Simulation summary

YPdAs (P63mc) by PET-OMAD-S (machine-learned potential) => K0 102 GPa
TaMoIrPt (Pmmm, orthorhombic) by DFT (LDA) (remark: doubtful: it includes the strain energy of another functional's geometry) => formation energy -0.53 eV atom⁻¹
LaPdZnGe2 (I-4m2, tetragonal) by BEEF-vdW => calculated electronic band gap 0.00 eV
TaV3Pt4Al4 (P-43m, cubic) by DFT-PBEsol => formation energy -0.54 eV atom⁻¹
ZnAlAsO (Pca21, orthorhombic) by GW (G₀W₀@r2SCAN) => calculated electronic band gap 1.62 eV
CuSn2GaO4 (C2/m), +3% uniaxial strain along [001] by DFT-PBEsol (remark: without LO-TO splitting) => maximum zone-center phonon frequency (no LO-TO splitting) 629 cm^-1
PdSn2 (I4/mcm, tetragonal) by PET-OMAD-S (machine-learned potential) => lowest zone-center optical phonon frequency (negative if imaginary) 54.93 cm^-1
Nb2Co3NiSi4 (C222, orthorhombic) by DFT-PBEsol => formation energy -0.63 eV atom⁻¹